Computed values

Calculations on a ZnBeMn$_{2}$Ga$_{4}$Mo$_{3}$O$_{16}$(10-12) slab in P3m1 with r2SCAN meta-GGA (remark: may be polar) yield a surface energy of 1.3 J m⁻².
Calculations on a Cu$_{7}$Ag(014) slab in Pmmm with r2SCAN meta-GGA yield a surface energy of 1.4 J m⁻².
With r2SCAN+rVV10, we obtain for a NF$_{3}$(010) slab in Pnma a surface energy of 0.1 J m⁻².
Calculations on the (13-3) surface of AgSi2As3 in Cc with r2SCAN+rVV10 yield a surface energy of 0.7 J m⁻².
With r2SCAN meta-GGA, we obtain for a zeta-V$_{4}$C$_{3}$(10-14) slab a surface energy of 2.4 J m⁻².
With r2SCAN+rVV10, we obtain for an ordered In$_{0.75}$Al$_{0.25}$N(102) slab in I-42m a surface energy of 1.9 J m⁻².
Calculations on the (111) surface of Gd2Si2O7 in C2/m with r2SCAN meta-GGA yield a surface energy of 1.3 J m⁻².
Calculations on a CaHgSi(210) slab in F-43m with r2SCAN meta-GGA (remark: perhaps lowered by a distortion) yield a surface energy of 0.6 J m⁻².